Computed values

1. the product complex of the gas-phase ligand exchange HfCl4 + Al(C2H5)3 → Hf(C2H5)Cl3 + Al(C2H5)2Cl, singlet: ωB97M-V//ωB97X-D3(BJ) (remark: not checked against measurements) H_rel (298 K, separated reactants as zero) -89.9 kJ/mol
2. β-ZrF4(100) surface, ligand transfer F* + SiCl4 → Cl* + SiFCl3, which hands Cl to a top Zr atom (originally bonded to 6 F), 1.54 nm² cell: ωB97M-V//r2SCAN+rVV10 (remark: r2SCAN+rVV10 missed its lab check on barriers) intrinsic activation energy (relative to the adsorbed reactant) 0.86 eV, transition-state energy relative to the separated reactants 0.29 eV, E_a,rev (from the adsorbed products) 1.00 eV, overall activation energy with desorption included, taken as the largest climb from any state to a later one 0.86 eV
3. adsorbate-free Ag(111) surface, ordered monolayer of the phosphonic acid C10H6F17O3P (R-PO(OH)2 → RPO3H* + ½ H2, R = 1H,1H,2H,2H-perfluorodecyl), 2.32 molecules per nm², 1 per cell: rev-vdW-DF2 (remark: not checked against measurements) per-molecule reaction energy ΔE_r (from the uncoated surface and gaseous reactant, ΔE_r < 0 favorable) -1.63 eV, area-normalized reaction energy with respect to the uncoated substrate and the vapor (negative values favorable) -3.8 eV/nm², work function of the bare surface 4.78 eV
4. gaseous GaF2(NH2), name: amidodifluorogallium: ωB97M-V//ωB97X-D3(BJ) (remark: not checked against measurements) adiabatic ionization potential 10.31 eV, adiabatic electron affinity 0.96 eV, vertical photodetachment energy of the anion 2.10 eV
5. reaction Cu(PH3)(g) + e⁻ → Cu(g) + PH3⁺(g) + 2e⁻: CCSD(T)//ωB97X-D3(BJ) (remark: not checked against measurements) thermochemical onset at 0 K 10.29 eV
6. gas-phase dissociative ionization e⁻ + SiMe(OMe)3 → SiMe(OMe)2 + OCH3⁺ (rearranged) + 2 e⁻: r2SCAN-D4//ωB97X-D3(BJ) (remark: not checked against measurements) thermochemical onset at 0 K 12.34 eV
7. Co5/Al(111), lowest form found, unreacted with the surface: r2SCAN+rVV10 (remark: this method missed its lab check; a larger cell may hold a lower, longer shape; rests on an intact structure that is metastable against reacting with the surface) E_detach (one atom to an isolated adatom) 0.95 eV
8. reaction Rh(acac)(CO)2* → Rh(CH3C(O)CHC(CH2)O)(CO)2* + H* on Rh(111) precovered with 23.5 B per nm², 1.57 nm² cell, acac: acetylacetonate: rev-vdW-DF2 (remark: this method missed its lab check on clean surfaces' barriers; the layer has a lower arrangement that the search missed; the barrier may be too high, as the path starts above the reactants' lowest state; the surface itself rearranges; the search may have missed a lower arrangement of the layer) energy of the activated complex relative to the reactant in the gas phase -1.57 eV, transition-state energy relative to that on the clean surface, both referenced to the gas phase 1.35 eV
9. monoclinic HfO2, Si_{Hf}: hybrid DFT (HSE06) nearest-neighbour distance d_NN of Si (neighbour: O), charge +4 1.67 angstrom, off-center displacement of Si (charge state +4) 0.57 angstrom, nearest-neighbour distance d_NN of Si (neighbour: O), charge +2 1.64 angstrom, off-center displacement of Si (charge state +2) 0.64 angstrom, nearest-neighbour distance d_NN of Si (neighbour: O), charge 0 1.64 angstrom, off-center displacement of Si (charge state 0) 0.53 angstrom
10. Sc,V-codoped polar orthorhombic ZrO2 (Pca2₁) with 6.25% Sc and 6.25% V on the cation sites, stress-free, one quasi-random Zr28Sc2V2O64 cell, single domain, axis 1 the long one and 3 along the polarization as counted from fluorite: DFT (PBEsol) (remark: not checked against measurements) elastic modulus C11 255 GPa, elastic modulus C22 338 GPa, elastic modulus C33 349 GPa, elastic modulus C23 115 GPa, elastic modulus C13 79 GPa, elastic modulus C12 97 GPa
11. InP, Ca_{In}, charge -1, no free-carrier scattering, 1e20 defects/cm³: PBEsol (partly with r2SCAN force constants) + T-matrix and Boltzmann transport (remark: the same calculation in r2SCAN missed its lab check on dopants that give free carriers; the defect's scattering is probably a little low) lattice thermal conductivity suppression (1 − κ_L/κ_L,0) at room temperature 65 %, excess thermal resistivity at room temperature 37 m K/kW
12. 3R-MoS2, Ti_{i}: DD-RSH-CAM nearest-neighbour distance d_NN of Ti (neighbour: S), charge +2 2.44 angstrom, nearest-neighbour distance d_NN of Ti (neighbour: S), charge +1 2.43 angstrom, nearest-neighbour distance d_NN of Ti (neighbour: S), charge 0 2.43 angstrom
13. single Sn_Al defect 2.3 Å beneath the Al-terminated (001) surface of θ-CuAl2: rev-vdW-DF2 h_Sn above the clean-surface top atomic plane -2.23 angstrom, off-site relaxation distance of tin 0.11 angstrom, nearest-neighbor Sn–Cu distance 2.66 angstrom, nearest-neighbor Sn–Al distance 2.77 angstrom, net charge on tin (Bader partitioning) -0.36 e, largest atomic displacement in the host lattice 0.23 angstrom
14. HNMe2 adsorbed on bare Si0.5Ge0.5(100), with buckled dimers (p(2×2)), coverage 0.82 per nm², intact: r2SCAN+rVV10 (remark: one random arrangement of the alloy) minimum N-Si distance between adsorbate N and surface Si 1.95 angstrom, largest Δd(C-N) on adsorption 0.034 angstrom, largest Δd(N-H) on adsorption 0.014 angstrom, largest Δd(C-H) on adsorption -0.013 angstrom
15. GaN (hexagonal, P63mc) with 2.78% Cd occupancy on the Ga site (1.2×10²¹ cm⁻³), periodic array of neutral dopants, at the undoped r2SCAN lattice, no spin-orbit coupling: TASK on r2SCAN geometries (remark: not checked against measurements; its carriers are neither clearly free nor bound; the valence band edge is ill-defined) ΔE on doping, lowest split VBM level (minority spin) -0.189 eV, minority-spin spectral weight of the lowest level of the split valence band edge 45 %, doping-induced energy shift of the second-lowest VBM sublevel, minority spin 0.312 eV, spectral weight of the second-lowest-energy component of the split valence band maximum in the minority-spin channel 52 %
16. OH-terminated amorphous Al2O3 (7.2 OH nm⁻²), Br atom (bonded to Ti; accepting an H bond from O; one of 2 alike) of intact adsorbed TiBr4, coverage 0.90 per nm²: PBEsol ΔSCF on r2SCAN+rVV10 geometries (remark: not checked against measurements; one small patch, and a learned potential made the glass; the surface is metastable, as it has a lower form; partly dissociated, with a bond stretched by over 18%; a bond of the surface opens) Br 3d5/2 binding energy shift relative to Br bonded to Ti in gas-phase TiBr4 -2.45 eV
17. Al3Sc (Pm-3m), cleavage on the (111) plane, L12 structure, cut between atomic planes 2.36 Å apart, with Al and Sc outermost on both sides: PBEsol on rescaled r2SCAN geometries (remark: not checked against measurements) Griffith work of fracture after relaxation in a 1×1 in-plane cell (both fracture surfaces together) 2.80 J/m2, rigid decohesion energy (sum over both surfaces, no relaxation) 2.93 J/m2, rigid-block cohesive strength estimated at the separation of maximum traction in r2SCAN 18.8 GPa
18. (001)-(2×1) surface of Si, clean away from the reaction site, reaction SiHCl* → Si* + HCl(g) (elimination from an adsorbed fragment; the group's Cl leaves with one of its own H atoms) bridging neighbouring atoms of two dimers in one row (Si and Si), 2.36 nm² cell: rev-vdW-DF2//r2SCAN+rVV10 (remark: not checked against measurements; a state with two lone dangling bonds may have a lower, spin-polarized form; the products lie above the transition state; the saddle covers only part of the step) forward activation energy 0.89 eV, overall reaction barrier, maximum energy rise from any state to a subsequent state, including product desorption 2.04 eV
19. aqueous [RhCl4(H2O)2]⁻, octahedral, singlet: B3LYP-D4/C-PCM with 12 explicit outer waters mean Rh–Cl bond distance 2.374 angstrom, average rhodium–water bond length 2.104 angstrom, number of solute–outer water hydrogen bonds with the solute as donor 4, number of H-bonds accepted by the solute from the outer waters 7
20. aqueous [Fe(CH4N2O)(H2O)5]³⁺, octahedral, sextet, ligand bound by 1 carbonyl O; ligand, in any protonation state: urea: ωB97M-V/SMD//B3LYP-D4 with no outer waters Wiberg bond order from Fe to the ligand's carbonyl O 0.44, smallest Fe–O(water) Wiberg bond index (WBI) 0.23, highest Wiberg bond index (WBI) between Fe and a coordinated water molecule 0.25
21. AuCd-type MoPt: TASK (remark: not checked against measurements) resistivity–mean free path product for transport along a, constant-λ approximation 8.59 ×10⁻¹⁶ Ω m², resistivity–mean free path product for transport along b, constant-λ approximation 7.34 ×10⁻¹⁶ Ω m², product of bulk resistivity and electron mean free path for current along c, with constant mean free path 18.4 ×10⁻¹⁶ Ω m², (ρ₀λ)_avg, average over transport directions, constant mean free path 9.78 ×10⁻¹⁶ Ω m²
22. amorphous InGaZnO4 of low density (5.24 g/cm³), O atom (bonded to 2 In and 2 Zn at 2.01 to 2.25 Å), defect-free, quenched sample 1: DFT (r2SCAN) (remark: such values missed their lab check; a learned potential made the glass) C_Q(¹⁷O) -3.23 MHz, asymmetry parameter of the nuclear quadrupole interaction 0.69
23. LiRhIn2 (Fm-3m), r2SCAN structure: r2SCAN + SOC + Boltzmann transport with a constant mean free path (remark: not checked against measurements) [ρ(B) − ρ(0)]/ρ(0) (orbital, B ⊥ J, mean of three axes, Bλ = 100 T nm) 0.40 %, [ρ(B) − ρ(0)]/ρ(0) (orbital, B ⊥ J, mean of three axes, Bλ = 1000 T nm) 15 %, three-axis-averaged longitudinal orbital magnetoresistance at Bλ = 100 T·nm 0.21 %, three-axis-averaged longitudinal orbital magnetoresistance at Bλ = 1000 T·nm 9.8 %
24. rutile MgF2 (P42/mnm), interstitial P: hybrid DFT (HSE06) (remark: a lower state may be missing; the host's gap may be too narrow; this method missed its lab check) (-/0) acceptor level above the valence band 6.43 eV, (-/0) acceptor level below the conduction band 3.04 eV, (3-/-) transition level above the valence band 8.24 eV, (3-/-) transition level below the conduction band 1.23 eV